Computed values

zinc-blende BP (F-43m), Sc on B's site by HSE06 → distance from the Sc atom to its nearest neighbour, P (charge +2) 2.32 Å, displacement of the Sc atom from the lattice site (charge +2) 0.81 Å, distance from the Sc atom to its nearest neighbour, P (charge 0) 2.28 Å, displacement of the Sc atom from the lattice site (charge 0) 0.93 Å